compound & symmetry & system & theory & remark & result \\
\hline
α-cristobalite SiO2(101) with 4.9 Q3 silanols (single Si-OH) per nm² & - & reaction O-HfBr3* + H2O → O-HfBr2(OH)* + HBr (co-reactant's ligand exchange; following O-H* + HfBr4 → O-HfBr3* + HBr; the grafted Hf is bonded to one O and one OH of the surface), surface cell area 1.63 nm² & transition-state theory on ωB97M-V//r2SCAN+rVV10 & r2SCAN+rVV10 missed its lab check on barriers; the products lie above the transition state & log10 of the rate of crossing the barrier in s⁻¹ (from the gas at 1 Torr, per free site, 200 °C) 3.0; log10 of the rate of crossing the barrier in s⁻¹ (from the gas at 1 Torr, per free site, 300 °C) 3.1; log10 of the rate of crossing the barrier in s⁻¹ (from the gas at 1 Torr, per free site, 400 °C) 3.2; log10 of the rate constant of crossing the barrier in s⁻¹ (from the adsorbed state, 100 °C) 1.3; log10 of the rate constant of crossing the barrier in s⁻¹ (from the adsorbed state, 200 °C) 4.0; log10 of the rate constant of crossing the barrier in s⁻¹ (from the adsorbed state, 300 °C) 5.8 \\
AlN & - & carbon-on-nitrogen substitution (C_{N}), lowest-energy configuration for each charge state & r²SCAN & not checked against measurements & relaxation volume (charge 0) 3.8 Å³; slope of the formation energy with tensile biaxial strain in the (001) plane (charge 0) -131 meV/%; slope of the formation energy with tensile strain under uniaxial stress along [100] (charge 0, minimum over orientations) -53 meV/%; slope of the formation energy with tensile strain under uniaxial stress along [100] (charge 0, maximum over orientations) -44 meV/% \\
O⁻ + GaH⁺ ion-pair channel of gas-phase Ga(O)H under electron impact & - & - & ωB97M-V//ωB97X-D3(BJ) & not checked against measurements; unsure, as CCSD(T) disagrees & thermochemical threshold energy at 0 K 11.14 eV \\
gas-phase RhCl3 + Al(C2H5)3 ligand-exchange product complex before dissociation into Rh(C2H5)Cl2 and Al(C2H5)2Cl & - & in the singlet electronic state & ωB97X-D3(BJ) & - & Rh-Cl distance (bond that the reaction breaks) 2.72 Å; Rh-Cl Mayer bond order (bond that the reaction breaks) 0.28; Al-C distance (bond that the reaction breaks) 3.98 Å; Al-C Mayer bond order (bond that the reaction breaks) 0.00; Rh-C distance (bond that the reaction forms) 2.00 Å; Rh-C Mayer bond order (bond that the reaction forms) 1.01 \\
elementary step MoOCl2* → MoOCl* + Cl* on β-Mo2N(001) (Mo/N termination) & - & - & r2SCAN+rVV10//rev-vdW-DF2 & the same calculation in rev-vdW-DF2 missed its lab check & activation barrier from the adsorbed reactant 0.02 eV \\
Si & - & rhodium at a substitutional site (Rh_{Si}), spin state with total moment 1 μB for defect charge 0 and 0 μB for defect charge -1 & HISS & such values missed their lab check & emission width at 0 K (hole capture at charge -1) 0.14 eV \\
adsorbate-free monoclinic WO3(001) surface & - & ordered monolayer of the sulfonic acid C18H38O3S (R-SO3H → RSO3* + H*, R = octadecyl, H* on a surface anion), areal density 3.69 nm⁻², 2-molecule supercell & BEEF-vdW on rev-vdW-DF2 geometries & this kind of calculation missed its lab check; such changes were mostly too negative & change in work function on coating (the step in the vacuum level, with no band bending) 0.09 eV \\
Cl at the Σ11 (113)[1-10] symmetric tilt grain boundary in fcc Cu & - & one solute atom per 0.85 nm² & RPBE & the same calculation in r2SCAN missed its lab check & segregation energy from a substitutional site in bulk Cu (negative if bound) (most stable site) -0.42 eV \\
InN & P63mc & perfect 1/3⟨11-20⟩ basal screw dislocation, Burgers vector 1/3⟨11-20⟩, line along ⟨11-20⟩, core structure: glide set, reconstructed with a double period, dipole array with cores 17 Å apart & LAK on r2SCAN geometries & not checked against measurements; a filled level lies in the conduction band, which a lone core would probably empty & line energy (core and elastic parts) 1.090 eV/Å \\
amorphous organosilicate dielectric (SiCOH) with a CH2 bridge fraction of 0.25 (model composition Si32C16O48H32) & - & reaction Si-C + NH3 → Si-NH2 + H-C of one molecule with one Si-C bond, a single 1.84 Å bond, picked for its low product energy, between the attacked Si (bound to 3 O, 1 C) and the leaving C (bound to 2 H, 2 Si, angles to the bond 106°, 111°, 117°) & r2SCAN+rVV10 & this method missed its lab check on reaction energies; the glass is a bond-switching model & free energy of reaction (each gas at 1 bar, 25 °C) -0.17 eV; free energy of reaction (each gas at 1 bar, 400 °C) 0.37 eV; free energy of reaction (each gas at 1 bar, 900 °C) 1.04 eV \\
gaseous Ti(CH2SiMe3)Cl3⁻ & - & doublet, anion of: trichloro(trimethylsilylmethyl)titanium & ωB97X-D3(BJ) & - & largest Cl-Ti-Cl angle 114 degrees \\
pseudomorphic Ag/Ta(100) & - & - & r2SCAN+rVV10 & - & biaxial misfit strain (positive if stretched) (against its own fcc (100)) 14.3 %; biaxial misfit strain (positive if stretched) (against bcc (100) at the same volume per atom) 1.8 % \\